{"compound": "trigonal VHfNbC₃", "space_group": "P3m1", "system": "(112̄0) surface plane, 6.2 Å thick", "method": "DFT-r2SCAN", "work function [eV]": 3.68}
{"compound": "MgPd₂As", "system": "(001) surface slab, thickness ≈ 8 Å, indices referred to the ordered cell, Cd substituted for the outermost Mg", "method": "DFT-r2SCAN", "work function [eV]": 4.71}
{"compound": "Ba₄Mg₅Y", "system": "(110) surface slab, thickness ≈ 12 Å, indices referred to the ordered cell, Sr substituted for the outermost Ba", "method": "DFT-PBEsol", "work function [eV]": 2.86}
{"compound": "hexagonal U₂Co₃Si", "space_group": "P6₃/mmc", "system": "(101̄0) surface plane, 8.7 Å thick", "method": "PBEsol+SOC", "work function [eV]": 3.56}
{"compound": "tetragonal W₅RuIr₄", "space_group": "P4/mmm", "system": "(110) surface plane, 7.8 Å thick", "method": "r²SCAN+D3(BJ)-ATM+SOC", "work function [eV]": 4.85}
{"compound": "Ag2Cr2TiSe6", "space_group": "P-31m", "system": "(10-10) surface, 5.4 Å film", "method": "DFT-r2SCAN", "work function [eV]": 5.10}
{"compound": "MoIr2Al", "space_group": "P4/mmm", "system": "(110) surface, 8.0 Å film", "method": "DFT-PBEsol", "work function [eV]": 4.86}
{"compound": "tetragonal Sc₅Co₄Cu", "space_group": "P4/mmm", "system": "(110) surface plane, 6.5 Å thick", "method": "DFT-HSE06", "work function [eV]": 3.72}
{"compound": "hexagonal CaVGe₃", "space_group": "P6₃/mmc", "system": "(101̄0) surface plane, 15.9 Å thick", "method": "DFT (LDA)", "work function [eV]": 4.11}
{"compound": "tetragonal CaZn₂Si₂", "space_group": "I4/mmm", "system": "(100) surface plane, 4.2 Å thick", "method": "DFT (LDA)", "work function [eV]": 3.72}
{"compound": "tetragonal Hf₅C₄N", "space_group": "I4/m", "system": "(001) surface plane, 6.9 Å thick", "method": "DFT-r2SCAN", "work function [eV]": 3.30}
{"compound": "monoclinic Sc₂Pt₂Ga₃Al", "space_group": "Cm", "system": "(010) surface plane, 10.5 Å thick", "method": "v2-sregTM", "work function [eV]": 4.44}